Simulation summary

When cyclo[CCCH2CH2CCHCH2CH2]* on Ir(100) is calculated with RPBE//rev-vdW-DF2 (remark: the same calculation in rev-vdW-DF2 missed its lab check), the formation energy (against CH4(g) and H2(g)) is 8.83 eV.

When COOH on CH2CHCH2/Rh(211) at a precoverage of 2.8 CH2CHCH2/nm² (slab cell with a surface area of 1.07 nm²) is calculated with rev-vdW-DF2 (remark: this method missed its lab check on clean surfaces), the formation energy (against H2O(g), CH4(g) and H2(g)) is 1.17 eV and the change in adsorption energy from the clean surface (positive if weaker) is 0.20 eV.

When CH3O adsorbed on Ru(0001) precovered with 1.9 chd per nm² (1.59 nm² cell, chd: 1,3-cyclohexadiene) is calculated with r2SCAN+rVV10//rev-vdW-DF2 (remark: the same calculation in rev-vdW-DF2 missed its lab check on clean surfaces), the formation energy (against CH4(g), H2O(g) and H2(g)) is 0.49 eV.

When Al/Ru-terminated RuAl(110) with adsorbed CH3C(CH)C(CH2)CH3 is calculated with RPBE//rev-vdW-DF2 (remark: the same calculation in rev-vdW-DF2 missed its lab check), the formation energy (against CH4(g) and H2(g)) is 6.35 eV.